cubic Y₂O₃, v_Y-mediated Zr_Y diffusion, path: the lowest for long-range travel, charge -2
functional: DFT (r2SCAN)
remark: a rival form or path lies close; not checked against measurements
Em(ΔV/V0 = -1.5%, hydrostatic strain): 3.443 eV
Em(ΔV/V0 = +1.5%, hydrostatic strain): 3.290 eV
migration energy at -2% biaxial strain in the (001) plane for the most favorable orientation: 3.226 eV
migration energy at +2% biaxial strain in the (001) plane for the most favorable orientation: 2.905 eV
activation energy for migration in the most favorable orientation, uniaxially stressed along [110] to -1% strain: 3.376 eV
activation energy for migration in the most favorable orientation, uniaxially stressed along [110] to +1% strain: 3.276 eV